First-principles data

SeS2 in C2 by r2SCAN+D3(BJ) (remark: doubtful: it includes the strain energy of another functional's geometry) → enthalpy of mixing ΔH_mix with respect to pure P3121 sulfur and P3121 selenium 26.51 meV/atom